First-principles data

At the DFT-r2SCAN level, CsRb3Pb4Br12 [Pm] shows a mean separation ⟨d⟩ between cesium and its 9 closest neighbors of 3.758 Å and a mean separation ⟨d⟩ between rubidium and its 9 closest neighbors of 3.661 Å.